The reaction Mo(CO)6 → Mo(CO)5* + CO at a full inhibitor layer of 2,2,6,6-tetramethyl-3,5-heptanedione (enol) (bound by Hthd + OH* → C11H19O2* + H2O; 1.4 per nm²), less one molecule per cell, on a-SiO2 (4.1 OH/nm²) (A = 1.45 nm², P = 10 Pa) was studied in transition-state theory on rev-vdW-DF2//r²SCAN+rVV10 (remark: not checked against measurements; one patch of a glass that a learned potential made; the slab has a lower form; with estimated vibrations), where its Arrhenius activation energy of the gaseous product's desorption step, 250 °C equals 0.17 eV and its log10 of the rate coefficient for desorption of the gaseous product in s⁻¹ at 250 °C equals 11.9.